Compound & Method & Result \\
\hline
InP (111)B [F$\bar{4}$3m]/TlBiS$_{2}$ (0001) [R$\bar{3}$m] interface & r2SCAN+rVV10 & ideal work of separation (W$_{sep}$) 0.754 J/m2; shortest nearest-neighbor distance across the interface 2.76 Å; interface dipole (ID) 0.918 eV \\
AlN (0001)B [P6$_{3}$mc]/GaN (0001)A [P6$_{3}$mc] interface, fit 3 & r2SCAN+rVV10 & ideal work of separation (W$_{sep}$) 6.26 J/m2; shortest nearest-neighbor distance across the interface 1.92 Å; interface dipole (ID) -0.806 eV \\
NaF (100) [Fm$\bar{3}$m]/Cu$_{3}$NbSe$_{4}$ (110) [P$\bar{4}$3m] interface & r2SCAN+rVV10 & ideal work of separation (W$_{sep}$) 0.354 J/m2; shortest nearest-neighbor distance across the interface 1.99 Å; interface dipole (ID) -1.55 eV \\
HfN (100) [Fm$\bar{3}$m]/NbRu (101) [P4/mmm] interface & r2SCAN+rVV10 & ideal work of separation (W$_{sep}$) 2.99 J/m2; shortest nearest-neighbor distance across the interface 2.25 Å; work function of the film minus that of the substrate -2.33 eV \\